Calculated properties

r²SCAN predicts that Cs1 Li1 O4 P1 Rb1 in Pnma, orthorhombic has a bulk modulus of 30 GPa.